## cubic Np4SO3 (Pm-3m, #221), Ta on the Np site (next to 4 O and 2 S), with 25% tantalum
r2SCAN meta-GGA results
net spin moment of the cell: 11.32 μB
largest spin moment on one atom: 3.875 μB